## rhombohedral CdScSe2 in #166
r2SCAN results
lowest zone-center optical phonon frequency (negative if imaginary): 59.91 1/cm

## cubic LiYPdSi in #216
HSE06 results
lowest zone-center optical phonon frequency (negative if imaginary): 155.2 1/cm

## orthorhombic Pb3SnS2Se2 in #65
optPBE-vdW results
lowest zone-center optical phonon frequency (negative if imaginary): -77.26 1/cm

## rhombohedral Ge5SSe2Te2 in #160, -1% biaxial strain in the (0001) plane
PBEsol results
lowest zone-center optical phonon frequency (negative if imaginary): 44.63 1/cm

## orthorhombic Ca4Bi6O13 in #38
PBEsol results
lowest zone-center optical phonon frequency (negative if imaginary): 48.28 1/cm
direction-averaged optical dielectric constant: 5.619
directionally averaged long-wavelength refractive index: 2.370

## Ga3As2Sb in P3m1
r2SCAN results
lowest zone-center optical phonon frequency (negative if imaginary): 48.68 1/cm
orientation-averaged phonon thermal conductivity at room temperature: 24.64 W/m·K
κ_lat ⊥ c at room temperature: 26.51 W/m·K
phonon thermal conductivity along the c-axis at room temperature: 20.91 W/m·K
orientation-averaged phonon thermal conductivity at room temperature for isotopically pure material: 25.24 W/m·K

## Zr2WN3 in Immm
PBEsol results
lowest zone-center optical phonon frequency (negative if imaginary): -63.04 1/cm

## monoclinic Li3H3P2 in #6
r²SCAN+D4 results
remark: doubtful
lowest zone-center optical phonon frequency (negative if imaginary): -218.0 1/cm
direction-averaged optical dielectric constant: 4.188
directionally averaged long-wavelength refractive index: 2.046

## triclinic Zn4Sn3GeN8 in #1
HSE12s results
lowest zone-center optical phonon frequency (negative if imaginary): 112.1 1/cm

## tetragonal Co2Ni3Ag in #123, +0.75% biaxial strain in the (001) plane
r2SCAN results
lowest zone-center optical phonon frequency (negative if imaginary): 86.51 1/cm

## tetragonal In4N2PAs in #111
r2SCAN results
remark: metallic, and in good metals electrons carry most of the heat; the lattice part leaves out scattering by electrons, so may be too high
lowest zone-center optical phonon frequency (negative if imaginary): 73.06 1/cm
orientation-averaged phonon thermal conductivity at room temperature: 19.95 W/m·K
κ_lat ⊥ c at room temperature: 21.23 W/m·K
phonon thermal conductivity along the c-axis at room temperature: 17.40 W/m·K
orientation-averaged phonon thermal conductivity at room temperature for isotopically pure material: 19.99 W/m·K

## Zr3PtCu2Zn3 in P-62m
PBEsol results
lowest zone-center optical phonon frequency (negative if imaginary): 100.2 1/cm

## monoclinic Hg3ZnTe4 in #6, -3.6% uniaxial strain along [100]
PBEsol results
lowest zone-center optical phonon frequency (negative if imaginary): 13.25 1/cm

## orthorhombic K3RbCl4 in #65
PBEsol results
lowest zone-center optical phonon frequency (negative if imaginary): 51.92 1/cm
direction-averaged optical dielectric constant: 2.386
directionally averaged long-wavelength refractive index: 1.545

## FrAgCu2Se2 in C2/m, -1% biaxial strain in the (010) plane
r²SCAN+D3(BJ) results
lowest zone-center optical phonon frequency (negative if imaginary): 45.93 1/cm
direction-averaged optical dielectric constant: 5.061
directionally averaged long-wavelength refractive index: 2.250

## cubic LiHfCu4 in #216
PBEsol results
lowest zone-center optical phonon frequency (negative if imaginary): 109.6 1/cm

## rhombohedral PdSnF6 in #148
PBEsol results
lowest zone-center optical phonon frequency (negative if imaginary): 54.04 1/cm

## RuAl2 in I4/mmm, -2.25% uniaxial strain along [110], other dimensions held
GAM results
lowest zone-center optical phonon frequency (negative if imaginary): 285.0 1/cm

## rhombohedral ZrTi2B6 in #166, on the lattice of Ti2GaB6
HSE06 results
lowest zone-center optical phonon frequency (negative if imaginary): 307.6 1/cm

## rutile TiO2 in #136, +1.8% shear strain between [110] and [001]
PBEsol results
remark: doubtful: two programs disagree under PBEsol
lowest zone-center optical phonon frequency (negative if imaginary): 33.88 1/cm

## tetragonal Hf3C2N in #139
HISS results
lowest zone-center optical phonon frequency (negative if imaginary): 141.7 1/cm

## trigonal Sr3Ag2Cu2P4 in #164
HSE06 results
lowest zone-center optical phonon frequency (negative if imaginary): 27.12 1/cm

## trigonal Zn8SeTe7 in #156, -3% biaxial strain in the (10-10) plane, other dimensions held
Stillinger-Weber (force field) results
lowest zone-center optical phonon frequency (negative if imaginary): 24.90 1/cm

## orthorhombic Ta5Pt in #65
PET-MAD-S 1.6 (machine-learned potential) results
lowest zone-center optical phonon frequency (negative if imaginary): 74.69 1/cm

## trigonal PtCu2 in #164
r2SCAN results
lowest zone-center optical phonon frequency (negative if imaginary): 80.52 1/cm

## tetragonal Nb2Co in #140
HSE06 results
lowest zone-center optical phonon frequency (negative if imaginary): 135.0 1/cm

## tetragonal Ba2NaAuO4 in #123
SevenNet-l3i5 (machine-learned potential) results
lowest zone-center optical phonon frequency (negative if imaginary): 58.29 1/cm

## rhombohedral SrBi2TiO6 in #146, at 4 GPa
r2SCAN results
lowest zone-center optical phonon frequency (negative if imaginary): 92.99 1/cm
direction-averaged optical dielectric constant: 5.789
directionally averaged long-wavelength refractive index: 2.406
signed birefringence (nε − nω): -0.165

## tetragonal B2NP in #115, +3% biaxial strain in the (110) plane
r2SCAN results
lowest zone-center optical phonon frequency (negative if imaginary): 253.5 1/cm

## trigonal ZrW3Se7Te in #156
rVV10 results
lowest zone-center optical phonon frequency (negative if imaginary): 12.62 1/cm

## tetragonal NaCuHgSiS4 in #82
PBEsol results
lowest zone-center optical phonon frequency (negative if imaginary): 43.42 1/cm

## cinnabar-type HgSe in P3221, -1.5% biaxial strain in the (11-20) plane
MACE-MPA-0+D3(BJ) (machine-learned potential) results
lowest zone-center optical phonon frequency (negative if imaginary): 28.56 1/cm